DFT results

Q: What does hybrid DFT (HSE06) give for InAl4N2Sb3 (R3m)?
A: The average volume per atom is 22 Å3/atom.

Q: What does DFT (r2SCAN) give for Tl2GaAl2N5 (I-4m2)?
A: The calculated density is 7.637 g/cm3, the mean distance to the closest neighbouring atom is 1.990 Å, the cell parameter a is 3.309 Å, the unit-cell edge length c is 23.93 Å and the mean bond length between the Tl site and its 4 nearest neighbours is 2.227 Å.

Task: estimate the r2SCAN+D3(BJ) result for Ga2SSe2 (Cm, No. 8) (ε_biax = -1.5% in the (100) plane).
Answer: strain energy 4.839 meV atom⁻¹ and ⟨σ∥⟩ (tension positive) -2.377 GPa

Task: estimate the DFT (r2SCAN) result for BaSrPdGa (R3m) (at 2 GPa).
Answer: dilatation ΔV/V -8.498 %

Task: estimate the DFT (PBEsol) result for Ga2AlN3 (P3m1) (+1.5% uniaxial strain along [0001]).
Answer: strain energy 2.831 meV atom⁻¹ and uniaxial normal stress (compression negative) 5.601 GPa

Task: estimate the hybrid DFT (HSE06) result for B2Nb4SeSn (P-6m2, No. 187) (remark: without LO-TO splitting).
Answer: maximum zone-center phonon frequency (no LO-TO splitting) 661 cm^-1

Task: estimate the hybrid DFT (HSE06) result for ordered Cd0.75Zn0.25S0.125Se0.875 (P3m1, No. 156) (ε_biax = +3% in the (0001) plane).
Answer: calculated energy gap 1.6 eV

Q: What does DFT (PBEsol) give for the silver indium chloride AgInCl4 (I-4, No. 82)?
A: The frequency of the lowest Γ-point optical mode (negative values denote imaginary frequencies) is 29.33 cm^-1, the mean high-frequency relative permittivity is 3.092, the polarization-averaged long-wavelength refractive index is 1.758 and the double refraction (ne − no) is 0.064.

Q: What does hybrid DFT (HSE06) give for H2O2ScY (P-4m2, No. 115)?
A: The calculated minimum direct band gap is 4.692 eV and the hole effective mass (harmonic mean over directions) is 1.663 m0.

Task: estimate the PBEsol+D3 result for As4BeGe2Mg (I-4, No. 82).
Answer: average volume per atom 22 Å3/atom

Q: What does r2SCAN+D3(BJ)-ATM give for ordered Sr0.25Ca0.75O (Pm-3m, No. 221) (+3% biaxial strain in (001), no Poisson relaxation)?
A: The strain energy is 20.49 meV atom⁻¹ and the ⟨σ∥⟩ (tension positive) is 6.877 GPa.

Task: estimate the DFT (r2SCAN) result for SrCo2Ge2 (I4/mmm).
Answer: electronic DOS in a window of about ±0.2 eV centered on the Fermi energy 0.359 states/eV per atom, Drude plasma energy ħω_p averaged over directions 3.452 eV, ωp (basal plane) 3.061 eV, bare c-axis plasma frequency ωp,c 4.125 eV, (ρλ)_avg over directions 21.41 10⁻¹⁶ Ω m² and ρ0λ within the basal plane 23.77 10⁻¹⁶ Ω m²

Task: estimate the DFT (PBEsol) result for the sodium mercury selenide Na2HgSe2 (I4/mmm, No. 139) (ε_biax = +1.6% in the (001) plane).
Answer: strain energy 2.236 meV atom⁻¹ and ⟨σ∥⟩ (tension positive) 0.739 GPa

Task: estimate the DFT (PBEsol) result for CMo2Si2Sr (P4/mmm, No. 123).
Answer: frequency of the lowest Γ-point optical mode (negative values denote imaginary frequencies) 139.0 cm^-1

Task: estimate the DFT (PBEsol) result for Cs2Sn2PSb (P3m1).
Answer: elastic modulus C13 15.53 GPa, elastic modulus C33 43.09 GPa, elastic modulus C44 17.12 GPa, isotropic Poisson ratio (VRH) 0.258, polycrystalline longitudinal elastic wave velocity vl 2.999 km s⁻¹ and aggregate shear-wave velocity VS 1.712 km s⁻¹

Q: What does DFT (PBEsol) give for ordered In0.25Ga0.5Al0.25Sb (Amm2, No. 38)?
A: The Debye temperature derived from elastic moduli is 239.0 K.

Task: estimate the TM result for ordered GaP0.2As0.8 (I-4m2, No. 119) (ε_biax = +1.6% in the (001) plane) (remark: doubtful: the cell may not be fully relaxed).
Answer: strain energy 4.228 meV atom⁻¹ and ⟨σ∥⟩ (tension positive) 1.903 GPa

Q: What does DFT (PBEsol) give for the zinc antimonide ZnSb2 (I4122, No. 98)?
A: The frequency of the lowest Γ-point optical mode (negative values denote imaginary frequencies) is 41.78 cm^-1.

Q: What does TM give for Ba3C4MgN8 (R-3m, No. 166)?
A: The conduction-band effective mass is 0.60 m0.

Task: estimate the SCAN result for Al2GaN2As (P3m1).
Answer: electronic DOS in a window of about ±0.2 eV centered on the Fermi energy 0.149 states/eV per atom

Q: What does MACE-MPA-0+D3(BJ) (machine-learned potential) give for In2O8SnTe (Cmmm, No. 65)?
A: The frequency of the lowest Γ-point optical mode (negative values denote imaginary frequencies) is 82.56 cm^-1.

Q: What does SOGGA give for Li2TlGaSe4 (I-4)?
A: The conduction-band effective mass is 0.21 m0.

Task: estimate the r2SCAN+rVV10 result for Mo3S5Se3Ti (P3m1, No. 156).
Answer: average volume per atom 19 Å3/atom

Task: estimate the DFT (r2SCAN) result for Al6CoGe2 (P-62m, No. 189).
Answer: ρ(300 K) 15 μΩ-cm